Calculated properties

[HSE06] β-MoSi2 (P6222), (10-11) facet, top layer Si, then MoSi, from the bulk band edges: CBM depth below vacuum = 4.0 eV
[HSE06] rhombohedral BiAlF6 (R-3), (11-20) facet, top layer F, then 2 F, from the bulk band edges: CBM depth below vacuum = 2.8 eV